According to r²SCAN with HSE06 band edges, a hydrogen-site vacancy in As₂CdF₁₃H (P2₁/c) (in the growth that favours it most) has a ΔEf(q = +1) with the Fermi energy at the VBM of 1.57 eV, a ΔEf(q = 0) with the Fermi energy at the VBM of 1.62 eV and a ΔEf(q = -1) with the Fermi energy at the VBM of 5.02 eV.
At the r2SCAN level, the (1 0 0) facet of In₄IrPtY₂ (Amm2) (top layer half a layer of In, then In and YIr) shows an electron work function of 4.29 eV.
At the r²SCAN with HSE06 band edges level, interstitial Al in AlN (Fm-3m) (in the growth that favours it most) (remark: further charges may be stable) shows a ΔHf (EF = E_VBM + Eg/2) of 11.99 eV.
According to HSE06, antisite oxygen on the nitrogen sublattice in sinoite (disilicon dinitride oxide) (remark: some electrons of O_N(-3) may be the host's own) has a spin magnetic moment in the -3 charge state of 0 Bohr magnetons.
At the r2SCAN level, the (1 0 0) facet of HfSiW (Pnma) (top layer Si, then W) shows a Si surface-atom displacement along the outward normal, referenced to the slab center of -0.03 angstrom.
At the HSE06 level, a defect pair of antisite zinc on the gallium sublattice and a substitutional nitrogen impurity at the oxygen site in IGZO (P2/m) (an ordered alloy) (remark: the host may rearrange around N_O–Zn_Ga(+2)) shows a binding energy of the complex (> 0 is attractive) for Fermi energy at mid-gap of 0.02 eV.
At the r2SCAN level, the (100) surface of Fe5Al8 (I-43m) (ending in half a plane of Fe over 2 Al) shows an electron work function of 4.41 eV.
At the r²SCAN with HSE06 band edges level, a substitutional silicon impurity at the aluminum site in Al₄BaO₇ (Pmn2₁) (site 4b at 0.12 0.68 0.48) shows a transition level ε(−1/+1) measured from the VBM of 5.70 eV and a transition level ε(−1/+1) measured down from the CBM of 0.36 eV.